First-principles data

Crystal	Symmetry	Functional	Remark	Result
PtSSe/Mo0.5W0.5Se2 van der Waals heterostructure	-	HSE06 with r2SCAN's spin-orbit shift	-	calculated lower sheet's gap 1.76 eV; calculated upper sheet's gap 2.11 eV
P-3m1 PtSe2(0001) on P63/mmc BN(0001)	-	r2SCAN+rVV10 with HSE06 band edges	this method failed a lab check: a barrier's change between two metals on one substrate	electron barrier 3.61 eV; hole barrier 1.91 eV
HfTaAl6	P4/mmm	r2SCAN	-	density 6.64 g/cm³; energy above competing phases 8 meV/atom; cohesive energy 4.88 eV/atom; states at Fermi level 0.20 per eV per atom
β-AlGaO3/β-Ga2O3 heterojunction, (001) orientation, at the in-plane lattice constant of β-AlGaO3	-	a dielectric-dependent hybrid + spin-orbit coupling	-	electron barrier from the first layer into the second -0.994 eV; calculated first layer's gap 6.35 eV; calculated second layer's gap 5.26 eV